DFT results

With r2SCAN+rVV10, we obtain for a free-standing HfO2 slab (parent phase: monoclinic P21/c, orientation: (001), cation layers: 5) (uncovered surfaces) (remark: this method missed its lab check) a Δd_1,2/d_bulk (cation layers counted from the surface, average of both surfaces) of 1.7 % and a Δd_2,3/d_bulk (cation layers counted from the surface, average of both surfaces) of 1.5 %.